compound	space group	case	theory	result
La6Cu2SiGeSe14	#143	uniaxial strain ε = -2.4% along [1-100]	DFT-PBEsol	strain energy 3.547 meV atom⁻¹; uniaxial stress (tension positive) -1.930 GPa
Hg2Zn3S2Te3	#160	biaxially strained by +1% in the (10-10) plane	DFT (r2SCAN)	strain energy 1.387 meV atom⁻¹; half-trace of the in-plane stress tensor (compression negative) 0.821 GPa